DFT results

When the lithium tin tungsten oxide Li2SnWO6 (space group #146) is calculated with HSE06@PBE, the computed largest eigenvalue gap in the neighborhood of the Fermi level is 4.517 eV and the computed HOMO-LUMO gap is 4.517 eV. When Sn8Sb4Br3Cl (space group #166) is calculated with DFT (LDA), the mixing energy relative to Sn2SbCl and Sn2SbBr in the R-3m structure is 2.658 meV/atom. When the rutile GeO2(001) surface (space group #136) (7.2 Å film) is calculated with DFT-PBEsol, the E_vac − E_CBM is 6.47 eV. When the yttrium hafnium zirconium oxide Y4Hf3ZrO14 (space group #166) is calculated with DFT-PBE (remark: doubtful), the m_h* (harmonic average over directions) is 0.793 m_0. When a neutral Nb vacancy in titanium niobium silicide TiNbSi4 (space group #38) (30-atom cell, from the pure elements) is calculated with AM05 (remark: doubtful: it includes the strain energy of another functional's geometry), the ΔE_f is 2.05 eV. We ran DFT-r2SCAN on Cl substituting for O in SrBi2O6 (space group P-31m) (1 in 18) (remark: doubtful: it includes the strain energy of another functional's geometry) and found that its energy of substitution is 0.87 eV. We ran DFT-PBEsol on the Ge4S2SeTe(010) surface (space group #8) (5.9 Å film) and found that its E_vac − E_CBM is 4.23 eV. We ran DFT-PBEsol on a neutral Al vacancy in titanium nickel aluminum antimonide Ti2Ni2AlSb (space group #160) (24-atom cell) and found that its average outward displacement of the defect's nearest neighbors is 0.051 Å and its maximum host-atom displacement Δr_max is 0.057 Å. When In2GaAlP4 (space group Cm) is calculated with r²SCAN+D4, the average volume per atom is 22.7 Å^3/atom. We ran DFT-PBEsol on an isolated sheet of tantalum sulfide TaS2 and found that its unit cell dimension a is 3.329 Å and its thickness d from the bottommost to the topmost atom is 3.070 Å. When Co2NiAl intermetallic (space group #139) is calculated with DFT-PBE, the unit cell dimension a is 3.552 Å, the c-axis length is 7.231 Å, the ρ is 7.411 g/cm^3, the average nearest-neighbor distance is 2.511 Å and the shortest interatomic distance is 2.511 Å. When Ge substituting for Si (site 1 of 8) in Ti2NbVSi8 (space group Pmm2) (12.5% Ge) is calculated with revPBE, the density of states within about 0.4 eV of the Fermi energy is 0.450 states/eV per atom.